Q: What does DD-r2SCAN give for a carbon-on-silicon antisite defect in 4H-silicon carbide (in its lowest form at each charge) (remark: not checked against measurements)?
A: The defect relaxation volume for q = 0 is -9.8 Å^3, the biaxial strain coefficient of the formation energy, (001) plane, tensile strain positive, charge state q = 0 is 262 meV/% and the formation energy change per unit tensile strain under [100] uniaxial stress, defect charge 0 is 105 meV/%.

Task: estimate the DD-r2SCAN result for a calcium substitutional on hafnium in baddeleyite-type hafnium oxide (in its lowest form at each charge) (remark: not checked against measurements).
Answer: charge-state -2 relaxation volume, Fermi level pinned to the valence band edge 10.0 Å^3, relaxation volume (charge state -2, electron reservoir at the CBM) 7.5 Å^3, dE_f/dε_∥ ((001) biaxial strain, tension positive, charge state -2, EF = E_VBM) -214 meV/% and formation energy strain slope, uniaxial tension ∥ [100], q = -2, EF − E_VBM = 0 -137 meV/%